Computed values

Task: estimate the RPBE//r2SCAN+rVV10 result for the reaction GeCl2(g) → GeCl2* (addition to dangling bonds; the Ge atom bridges the two sites) at two neighbouring rebonded atoms at a step's foot (bare Si and bare Si) on stepped silicon (001)-(2×1) surface, rebonded SB edge structure, all other surface sites capped by H (lateral cell area of 4.73 nm²) (remark: not checked against measurements; other bonds change too).
Answer: reaction energy relative to the separated reactants -1.23 eV

Task: estimate the DD-r2SCAN result for a nearest-neighbor F(O)–V(O) pair in cubic scandium oxide (lowest-energy configuration for each charge state) (remark: its two charges lie on unlike sites or axes; not checked against measurements).
Answer: trap level Et − Ev (0/+) 5.63 eV, ∂(ε(+1/0) − E_VBM)/∂P 9 meV/GPa and rate of change with pressure of EC − ET for the (+1/0) level -1 meV/GPa

Q: What does RPBE give for substitutional La on the Si sublattice paired with a single Si vacancy in lanthanum disilicide (space group I41/amd) (remark: the same calculation in r2SCAN missed its lab check on diffusion in compounds)?
A: The defect formation energy (effective), E_f^eff, for the on-stoichiometry crystal at 300 °C is 4.11 eV.

Q: What does r2SCAN ΔSCF on r2SCAN+rVV10 geometries give for an N atom (bonded to 2 C and Si, and to W of the surface; one of 2 alike) of intact adsorbed SiMe2(NMe2)2 on bare W(110) (coverage 0.88 per nm²) (remark: its lab check passed, but had no case like this; at best metastable, as a reacted form is lower)?
A: The N 1s BE (vs. EF, one-point calibration to experiment) is 399.87 eV.

Task: estimate the ωB97M-V/C-PCM//B3LYP-D4 result for HF2⁻-induced splitting of Ge(SiH3)2F-SiH3 (SiGe model cluster) at its Ge–Si bond under aqueous conditions (reactants plus 3 explicit H2O, etchant conc. 1 M, direct non-adduct route) (remark: this method missed its lab check).
Answer: relative Gibbs energy of the pre-reactive complex (25 °C, separated reactants as zero) 16.1 kJ mol⁻¹, Gibbs energy of the transition state relative to the separated reactants (Ge-F forms, Si-F forms, Ge-Si breaks and H transfer, 25 °C) 153.8 kJ/mol and Gibbs free energy of the product complex relative to the separated reactants at 25 °C -8.0 kJ mol⁻¹

Q: What does harmonic transition-state theory on optB88-vdW//rev-vdW-DF2 give for the reaction ZrCp2* + H* → Zr(Cp)* + CpH* on Si-terminated ZrSi2(021) (axes c < a < b) (remark: the same calculation in rev-vdW-DF2 missed its lab check on barriers; the path may rise further; only an estimate, as no saddle converged)?
A: The common logarithm of the rate constant of the forward reaction in s⁻¹ per site, at 200 °C and unit coverages is -5.1, the common logarithm of the rate constant of the forward reaction in s⁻¹ per site, at 300 °C and unit coverages is -1.7, the common logarithm of the rate constant of the forward reaction in s⁻¹ per site, at 400 °C and unit coverages is 0.7 and the log10 of the reverse rate constant in s⁻¹ at 300 °C, per site at unit coverages is -1.6.

Task: estimate the CCSD(T)-corrected RPA+rSE//r2SCAN+rVV10 result for AlMe2Cl adsorbed on α-cristobalite SiO2(101) with 4.9 Cl per nm² (coverage 0.61 per nm², intact) (remark: not checked against measurements; counts from the monomer, though the vapour can be largely dimers; at best metastable, as a reacted form is lower in r2SCAN+rVV10).
Answer: energy of adsorption, negative when adsorption is favorable -0.46 eV

Q: What does scalar-relativistic CCSD(T) give for an isolated neutral Te–Hg atom pair (zero of energy at infinitely separated atoms, lowest electronic state obtained) (remark: not checked against measurements)?
A: The energy relative to the separated atoms at R = 0.9 Å is 562.5 eV, the energy relative to the separated atoms at R = 1 Å is 357.8 eV, the energy relative to the separated atoms at R = 1.1 Å is 227.9 eV, the energy relative to the separated atoms at R = 1.2 Å is 145.8 eV, the energy relative to the separated atoms at R = 1.3 Å is 93.90 eV and the energy relative to the separated atoms at R = 1.4 Å is 60.78 eV.

Task: estimate the r²SCAN result for La on Al's site in MgAl2O4 spinel (space group Fd-3m).
Answer: lanthanum Bader net charge at a total defect charge of 0 2.02 e

Q: What does scalar-relativistic Hartree-Fock give for an isolated neutral Li–Br atom pair (zero of energy at infinitely separated atoms, lowest electronic state obtained) (remark: not checked against measurements)?
A: The energy relative to the separated atoms at R = 0.35 Å is 640.6 eV, the energy relative to the separated atoms at R = 0.4 Å is 473.9 eV, the energy relative to the separated atoms at R = 0.45 Å is 354.3 eV, the energy relative to the separated atoms at R = 0.5 Å is 265.6 eV, the energy relative to the separated atoms at R = 0.6 Å is 153.1 eV and the energy relative to the separated atoms at R = 0.7 Å is 93.17 eV.

Q: What does TASK give for a Si dangling bond (backed by two C and one N) near the interface of nitrided SiO2 on 4H-SiC(11-20) (0.7 Å into the 4H-SiC from interface 1) (remark: one site in one model; the same calculation in HSE06 failed its lab check)?
A: The +1/0 CTL referenced to the 4H-SiC VBM is 1.03 eV and the 0/-1 CTL referenced to the 4H-SiC VBM is 2.59 eV.

Q: What does r2SCAN+rVV10 give for N dopant at the coincidence-site-lattice interface between Ru(0001) and two stacked graphene sheets (most stable interstitial site, one solute atom per 0.82 nm², matched at 13:16 surface cells, rotated by 13.9°, graphene strained by -1% and -1%) (remark: not checked against measurements; an idealized interface, with no sites tried inside the graphene)?
A: The segregation energy from interstitial solution in bulk ruthenium (negative when the solute is bound) is -1.83 eV.

Task: estimate the rev-vdW-DF2 result for the reaction N2* → 2 N* on Ni-terminated δ-Ni2Si(100) (axes b < a < c) (remark: not checked against measurements).
Answer: energy of reaction with all species adsorbed separately 1.05 eV

Q: What does r2SCAN-D4//ωB97X-D3(BJ) give for the gas-phase oxidative addition Ru(acac)2(CO) + H2 → RuH2(acac)2(CO) (acac: acetylacetonate) (remark: the same calculation in ωB97M-V missed its lab check on transition metals' reaction enthalpies; a species has a lower, rearranged form)?
A: The heat of reaction ΔH at 298 K is 11.0 kJ mol⁻¹.

Task: estimate the ωB97M-V//ωB97X-D3(BJ) result for the gas-phase fragmentation of precursor ion AlCl(NH2)⁺ to product ion AlCl⁺ and neutral NH2 (remark: not checked against measurements).
Answer: dissociation energy at 0 K 4.42 eV

Task: estimate the LC-ωPBE-D3(BJ)/SMD//B3LYP-D4 result for the aqueous oxidation of the Si-Si bond of SiF-Si under the dimer of a nine-atom cage cut from Si(100) and capped with H (a cluster model of silicon) by H2O2 (3 further explicit waters, etchant at 1 mol/L, multistep oxidation) (remark: this method missed its lab check).
Answer: relative Gibbs energy of the pre-reactive complex (25 °C, separated reactants as zero) 31.0 kJ mol⁻¹, ΔG‡(TS1) vs. separated reactants (Si–O formation + H transfer, 25 °C) 80.4 kJ mol⁻¹, G_rel of the intermediate (adduct, 25 °C, separated reactants as reference) 75.0 kJ mol⁻¹, TS2 free energy at 25 °C referenced to infinitely separated reactants (Si-O bond making, Si-Si and O-O bond breaking, 2 H transfers) 103.1 kJ mol⁻¹ and Gibbs free energy of the product complex relative to the separated reactants at 25 °C -476.8 kJ mol⁻¹

Q: What does LDA on r2SCAN+rVV10 geometries give for a free-standing (101) film of 6 cation layers cut from tetragonal (P42/nmc) Hf0.5Zr0.5O2 (indexed on a 3.6 × 3.6 × 5.2 Å cell, Hf and Zr in alternate planes, bare, doped with 2 Y for Hf and 1 O vacancy per 45 Å² cell, dopants in the second cation layer) (remark: not checked against measurements)?
A: The solution energy relative to bixbyite Y2O3 and monoclinic HfO2 is -0.722 eV per Y and the vacuum-level step change ΔΔE_vac (doped minus undoped, dopant side minus opposite side) is -1.03 eV.

Q: What does r2SCAN-D4//ωB97X-D3(BJ) give for the gas-phase dissociative ionization e⁻ + AlCl(NHMe) → AlCl + NHMe⁺ (rearranged) + 2 e⁻ (remark: not checked against measurements)?
A: The thermodynamic threshold (T = 0 K) is 8.50 eV.

Task: estimate the scalar-relativistic ωB97M-V result for an isolated neutral B–W atom pair (zero of energy at infinitely separated atoms, lowest electronic state obtained) (remark: not checked against measurements).
Answer: energy relative to the separated atoms at R = 0.45 Å 791.6 eV, energy relative to the separated atoms at R = 0.5 Å 576.5 eV and energy relative to the separated atoms at R = 0.6 Å 323.2 eV

In experiments on YP (Fm-3m), a = 5.661 Å (NaCl type).
Q: What does r²SCAN give for rock-salt yttrium phosphide?
A: The lattice parameter a is 5.683 Å.

Q: What does ωB97M-V//ωB97X-D3(BJ) give for gaseous BCl(StBu) (name: (tert-butanethiolato)chloroboron) (remark: not checked against measurements)?
A: The adiabatic ionization energy is 6.34 eV.

Q: What does LAK on r2SCAN geometries give for an O atom (bonded to 1 In and 3 Zn; 3.37 Å from the defect) at interstitial H (charge -1; as H on metal; nearest metals Zn at 1.7 Å, In at 1.8 Å, Ga at 2.5 Å, Zn at 3.3 Å and Zn at 3.3 Å) in a-InGaZnO4 (cooling rate 270 K/ps) (remark: such values missed their lab check; a learned potential made the glass; usually not the lowest form at this charge)?
A: The ¹⁷O quadrupole coupling constant (C_Q) is 2.27 MHz.

Task: estimate the r2SCAN on r2SCAN+rVV10 geometries result for a surface Ru atom (bonded to 9 Ru, and to Cl of the adsorbate; 1.2 Å below the adsorbate-free surface's top heavy atom) beside intact adsorbed SiMe3Cl on Ru(0001)-p(2×2)-O (θ = 1/4, hcp sites) (adsorption density 0.99 nm⁻²) (remark: at best metastable, as a reacted form is lower).
Answer: Bader effective charge of ruthenium in the ground state 0.07 e and Bader charge of Ru with the core hole (hole charge included) -0.21 e

Q: What does DFT-LDA give for perovskite SrTiO3 with 1 Ga for Ti and 1 Nb for Ti in 8 formula units (lowest arrangement found, stress-free, space group P1, pseudocubic axes a ≤ b ≤ c, single domain at 0 K and fixed strain) (remark: the same calculation in r2SCAN+rVV10 missed its lab check; the cell is polar, so this may be a frozen ferroelectric's response; omits the quantum motion that keeps real SrTiO3 non-polar)?
A: The εr along c between E = −1 and +1 MV/cm is 148, the induced polarization at 1 MV/cm in the stiffer direction along the c axis is 12.63 μC/cm², the charged energy density at 1 MV/cm along c, in the less polarisable sense is 4.85 J/cm³, the induced polarization at 1 MV/cm in the softer direction along the c axis is 13.35 μC/cm² and the volumetric energy density stored on charging to 1 MV/cm along c with the softer bias polarity is 4.97 J/cm³.

Q: What does LAK on r2SCAN geometries give for an O atom (bonded to 2 In and 1 Zn; 2.85 Å from the defect) at an O vacancy holding two H (charge +2; as one H on metal and a hydroxyl; the missing O was bonded to 2 Ga and 1 Zn; nearest metals Ga at 1.9 Å, Ga at 2.0 Å, Zn at 2.9 Å, Ga at 3.3 Å and Ga at 3.3 Å) in In-Ga-Zn oxide (amorphous, 1:3:2 metal atomic ratio) (remark: such values missed their lab check; a learned potential made the glass)?
A: The ¹⁷O quadrupole coupling constant (C_Q) is 5.81 MHz.

Task: estimate the LAK on r2SCAN geometries result for an O atom (bonded to 2 Ga at 1.76 to 1.80 Å) in amorphous ternary oxide containing gallium and zinc in a mole ratio of 2 to 1 (melt-quench model no. 1, without defects) (remark: such values missed their lab check; a learned potential made the glass).
Answer: ¹⁷O quadrupole coupling constant (C_Q) 4.57 MHz

Q: What does r2SCAN+rVV10 give for a free-standing (001) film of 6 cation layers cut from monoclinic (P21/c) HfO2 (with 2 NH3 taken up on each face per 26 Å² cell) (remark: not checked against measurements; sensitive to the arrangement of H; the k-mesh can miss a band edge)?
A: The average bulk-based EA of the two surfaces is 0.00 eV.

Task: estimate the DFT-LDA result for an uncharged 180° domain wall in a CuInP2S6-type monolayer of CuInP2S6 (at +2% biaxial strain, started between two rows of mobile ions, two walls per 4 cells) (remark: not checked against measurements; the wall may be at a saddle, and functionals differ widely).
Answer: domain wall energy (negative if stripe domains are favored) -7.88 meV/Å, wall width (from the steepest gradient between rows) 5.3 Å and polar displacement ratio u_max/u0 (peak between walls over uniform layer) 1.02

Q: What does r2SCAN+rVV10 give for the reaction PH2* → PH* + H* (decomposition of an adsorbed fragment; the group's H moves to a surface Si atom that is two bonds from its site, and its P atom bonds to a surface Si atom that is two bonds from its site) at the two atoms of one dimer (Ge-PH2 and Ge-H) on otherwise clean Si(001)-2×1 (2.36 nm² cell) (remark: a bare dimer is flat rather than buckled in some state)?
A: The new H-Si bond length in the product is 1.49 Å and the new P-Si bond length in the product is 2.38 Å.

Task: estimate the LAK on r2SCAN geometries result for an O atom (neighbours Ga at 1.81 Å (which has 3 O), Zn at 1.98 Å (4 O), In at 2.12 Å (5 O); 2.99 Å from the defect) at an O vacancy (charge +1; the missing O was bonded to 1 In, 2 Ga and 1 Zn; nearest metals Ga at 1.8 Å, In at 1.9 Å, Ga at 2.1 Å, Zn at 2.5 Å and Zn at 3.5 Å) in In-Ga-Zn oxide (amorphous, 1:2:1 metal atomic ratio) (remark: a learned potential made the glass; this form is never the stable one in HSE06).
Answer: s-projected atomic spin population (PAW sphere) 0.004 electrons and l = 1 projected spin population in the atom's PAW augmentation sphere 0.069 electrons

Q: What does ωB97M-V/SMD//B3LYP-D4 with 12 explicit outer waters give for the ligand exchange reaction [Fe(NH3)4(H2O)2]²⁺ + NH3 → [Fe(NH3)5(H2O)]²⁺ + H2O in water (remark: this method missed its lab check; the method's mean absolute error on like measurements is 1.8 log units; a species may have a lower form)?
A: The decadic logarithm of the complexation constant at 25 °C is 0.7 and the ΔG°_rxn(25 °C) is -4.2 kJ mol⁻¹.

Q: What does PBEsol on r2SCAN geometries give for the Fe(Al) defect in copper dialuminide (space group I4/mcm) (rich limits from the elemental reference phases or the onset of spontaneous vacancy formation, neglecting secondary compound phases) (remark: not checked against measurements)?
A: The dissolution energy of Fe from bulk Fe (Cu-rich) is 0.68 eV and the dissolution energy of Fe from bulk Fe (Al-rich) is 0.94 eV.